We ran PBEsol on HSE06 geometries on a Zn substitutional on Ge in rutile GeO2 (charge 0, spin 1, about Cs symmetry, nucleus: Ge with 6 O at 1.82 to 1.95 Å, 1.95 Å from the atom with the most spin) (remark: another electronic state than HSE06's; the isotropic part lacks core polarization) and found that its isotropic ⁷³Ge hyperfine constant is 6.17 MHz and its anisotropic ⁷³Ge hyperfine coupling constant b (A∥ = a + 2b) is -0.08 MHz.
We ran PBEsol on HSE06 geometries on a substitutional Cu dopant in diamond-cubic Ge (Fd-3m) (at the measured lattice, charge -1, spin 1, about C3v symmetry, nucleus: Ge with 4 Ge at 2.44 to 2.45 Å, 3.96 Å from the atom with the most spin, mean of 3 alike) (remark: the ground state is unsure; probably depends on the cell's size; sensitive to the k-mesh; the isotropic part lacks core polarization) and found that its isotropic ⁷³Ge hyperfine constant is -2.06 MHz and its anisotropic ⁷³Ge hyperfine coupling constant b (A∥ = a + 2b) is -0.49 MHz.